Calculated properties

* amorphous InGaZnO4 quenched at 3 K/ps, In atom (bonded to 5 O; 3.78 Å from the defect) at an O vacancy (charge 0; the missing O was bonded to 2 Ga and 1 Zn; nearest metals Ga at 1.4 Å, Zn at 1.4 Å, Ga at 2.1 Å, Zn at 3.5 Å and Zn at 3.6 Å): r2SCAN (remark: such values missed their lab check, which had only other elements; a learned potential made the glass; the sign means little, as η is near 1) nuclear quadrupole interaction constant C_Q(¹¹⁵In) -142 MHz, quadrupolar asymmetry parameter η_Q 0.98